Computed values

calcium cobalt vanadium oxide (CaCo3V4O12) (space group #204), N on the O site, 1 in 24; PBEsol; DOS near EF (about ±0.4 eV) 0.800 states/eV per atom; spin polarization near EF -25.61 %; cell spin magnetic moment 14.66 Bohr magnetons; highest spin magnetic moment among all atomic sites 1.322 Bohr magnetons
C15 NbCr2, Hf on the Nb site, 1 in 8; PBEsol; DOS near EF (about ±0.4 eV) 1.048 states/eV per atom
zirconium tin selenide (ZrSnSe4) (space group #12); rev-vdW-DF2; formation enthalpy -0.79 eV atom⁻¹
intermetallic Ir3Co4 (space group #44); HSE06 (remark: not the ground state); calculated Eg 0.00 eV
TiSi (titanium monosilicide), (010) film, about 8 Å thick, with Hf for the outermost Ti; PBEsol; DOS near EF (about ±0.2 eV) 0.705 states/eV per atom
antiperovskite Sc3InN; WC; DOS near EF (about ±0.4 eV) 0.476 states/eV per atom
platinum nickel silicide (PtNi2Si4) (space group #166), (11-20) surface plane, 5.5 Å film; LDA (remark: doubtful); DOS near EF (about ±0.2 eV) 0.307 states/eV per atom
La2Ti2SiO9 (space group #12), Ca on the La site (19-fold site), 1 in 4; SevenNet-0+D3(BJ) (machine-learned potential); ΔE_sub 3.43 eV
lithium magnesium zirconium selenide (Li2MgZrSe4) (space group #10), neutral antisite Zr on the Mg sublattice, 32-atom cell; TASK; calculated largest gap near EF 1.467 eV; calculated energy separation between the highest filled and lowest empty states 0.000 eV
TaSi3C4 (space group #38), neutral Li interstitial, 32-atom cell, from the pure elements; PBEsol; formation energy E_f 0.97 eV
lithium thallium manganese bromide (Li2TlMnBr6) (space group #2), (100) surface plane, 5.2 Å film; PBEsol; electron work function 5.41 eV
intermetallic PtNi3 (space group #139); PBEsol; magnetization M 0.61 μB per atom [lab value: Ni0.75Pt0.25 (alloy): saturation moment per atom 0.44 μB]
Ni3Si2Ge2 (space group #8); LDA (remark: doubtful: it includes the strain energy of another functional's geometry); mixing energy relative to Ni3Si4 and Ni3Ge4 in the R-3m structure 23.02 meV per atom
Cd4HgS3Te2 (space group #8), (010) surface plane, 6.5 Å film; SCAN+rVV10; VBM depth below vacuum 5.69 eV
AgBrCl, neutral antisite Br on the Cl sublattice in a sheet, 36-atom cell; optB88-vdW; DOS near EF (about ±0.4 eV) 0.786 states/eV per atom
niobium carbide (Nb3C2) (space group #127); PBEsol; calculated Eg 0.00 eV
HfTaV2S8 (space group P2/m), sheet, 1 layer; r2SCAN+D3(BJ); cleavage energy Ecl 0.41 J/m²
Hf2Se3Te (space group #6), sheet, 1 layer; rVV10; formation enthalpy -1.04 eV atom⁻¹
Sc3AlAs4S16 (space group #82); r2SCAN+D3(BJ)-ATM (remark: doubtful); harmonic mean of the directional hole effective masses 1.905 mₑ
magnesium scandium sulfide (MgScS2) (space group #166), (11-20) surface plane, 7.2 Å film; PET-OMat-S (machine-learned potential); surface energy 0.92 J/m²
intermetallic Co2AgAl4 (space group #160), (11-20) surface plane, 5.6 Å film; WC (remark: doubtful: it includes the strain energy of another functional's geometry); surface energy 1.60 J/m²
CuCoAs (space group P4/nmm), Sn substituting for As, 1 in 8; HSE06 (remark: doubtful: it includes the strain energy of another functional's geometry); ΔE_sub 0.75 eV
lanthanum cobalt oxide (La2Co2O5) (space group #15); N12; DOS near EF (about ±0.4 eV) 0.649 states/eV per atom; spin polarization near EF -71.52 %; highest spin magnetic moment among all atomic sites 1.952 Bohr magnetons
nickel silicide (Ni3Si4) (space group #12), (010) surface plane, 3.6 Å film; MS1 (remark: doubtful: it includes the strain energy of another functional's geometry); surface energy 1.69 J/m²